Q: What does r2SCAN+rVV10 give for a Cl atom (bonded to 3 W of the surface; one of 2 alike) of reacted WCl6 (split into Cl4W (on W) and 2 × Cl (on W)) on W(110) (clean surface) (areal coverage of 0.88 per square nanometer) (remark: other products may be lower)?
A: The minimum adsorbate–substrate bond length d(Cl–W) is 2.49 Å, the Cl-W bond length to surface (max) is 2.59 Å and the height above the topmost non-hydrogen atom of the adsorbate-free surface is 1.9 Å.